Simulation summary

monoclinic HfO2(010) between Pt(111) electrodes, Hf atom (bonded to 6 O at 2.01 to 2.23 Å and 1 Pt at 3.43 Å; 2.2 Å from the defect's centre; 2.6 Å into the monoclinic HfO2(010) from the electrode's outer plane) at an O vacancy (4.1 Å into the monoclinic HfO2(010) from the electrode's outer plane) in a stack by LAK ΔSCF on r²SCAN geometries (remark: atoms' shifts narrowly missed their lab check; one small model of the interface; atoms move off their sites; the defect has rebonded away from its first site; the frozen core made Hf's shifts 21% too large in test molecules) => Hf 4f CLS vs. the same atom with the defect absent 0.30 eV
amorphous In-Zn oxide (In:Zn = 5:1), O atom (bonded to 3 In; 2.35 Å from the defect) at interstitial H (charge +1; as a hydroxyl; nearest metals Zn at 2.3 Å, In at 2.4 Å, In at 2.4 Å, In at 2.6 Å and In at 3.7 Å) by LAK on r²SCAN geometries (remark: such values missed their lab check; a learned potential made the glass) => ¹⁷O C_Q 4.12 MHz
zinc-blende BN, substitutional Co impurity at the B site (CoB), spin magnetic moments of 2 and 3 μB in charge states 0 and -1, respectively by hybrid DFT (HSE06) => (0/1−) CTL above the VBM 2.13 eV, (0/1−) CTL below the CBM 3.66 eV
a-Ga-Zn-O (cation ratio Ga:Zn = 5:1), Ga atom (neighbours O at 1.87, 1.89 and 1.94 Å; H at 1.54 Å; nearest metal Ga at 3.04 Å; 1.54 Å from the defect) at an O vacancy with one H 2.0 Å away (charge -1; as H on metal; the missing O was bonded to 3 Ga; the metals nearest to the vacant site are Ga at 1.2 Å, Ga at 1.5 Å, Ga at 2.9 Å, Ga at 3.3 Å and Ga at 3.5 Å) by HSE06 on r²SCAN geometries (remark: such values missed their lab check; a learned potential made the glass; metals trap two of the electrons; includes a lasting rearrangement of the glass) => C_Q(⁷¹Ga) -32.3 MHz, asymmetry parameter of the nuclear quadrupole interaction 0.29